compound & symmetry & system & method & remark & result \\
\hline
ordered Hf$_{0.5}$Ti$_{0.5}$N & C2, No. 5 & +1.2% biaxial strain in the (001) plane & PET-MAD-S 1.6 (machine-learned potential) & - & energy relative to the unstrained cell 3.681 meV/atom; mean in-plane stress, positive in tension 4.588 GPa \\
ordered Hf$_{0.5}$Zr$_{0.5}$SSe & - & 2D sheet, -1% biaxial strain in its plane & PBE & - & energy relative to the unstrained cell 2.245 meV/atom; mean in-plane stress, positive in tension -0.896 N/m \\
HfVO4 & P21 & +2% biaxial strain in the (010) plane & PBE & doubtful & energy relative to the unstrained cell 5.789 meV/atom \\
HfZrTiGeO$_8$ & I-4, No. 82 & +1.5% uniaxial strain along [001] & PET-MAD-S 1.6 (machine-learned potential) & - & energy relative to the unstrained cell 2.083 meV/atom; uniaxial stress, positive in tension 4.046 GPa \\
SnSb$_2$Se$_2$Te$_2$ & R3m, No. 160 & +1% uniaxial strain along [1-100] & rev-vdW-DF2 & - & energy relative to the unstrained cell 0.459 meV/atom; uniaxial stress, positive in tension 0.497 GPa \\
hcp La & P63/mmc & +1.6% biaxial strain in the (0001) plane & revPBE+D3(BJ) & doubtful & energy relative to the unstrained cell 3.387 meV/atom \\
AgAlO$_2$ & Pna2$_1$, No. 33 & +2.4% biaxial strain in the (010) plane & MACE-MPA-0 (machine-learned potential) & - & energy relative to the unstrained cell 5.676 meV/atom; mean in-plane stress, positive in tension 2.892 GPa \\
Hf$_5$CN$_4$ & I4/mmm, No. 139 & -3% uniaxial strain along [110] & PET-OMat-S (machine-learned potential) & - & energy relative to the unstrained cell 18.30 meV/atom; uniaxial stress, positive in tension -17.48 GPa \\